The removal of one surface atom as NF3(g) on F-adsorbed HfN(100) (θ = 14.7 F/nm², initially adsorbate-free surface) (cell area 0.81 nm²) was studied in rev-vdW-DF2//r²SCAN+rVV10 (remark: not checked against measurements; a rebuilt layer, which a real surface needn't reach; an upper bound; r2SCAN+rVV10's magnetism here may be an artefact), where its removal energy (at the easiest site found, with any ligands taken from the surface) equals 13.25 eV.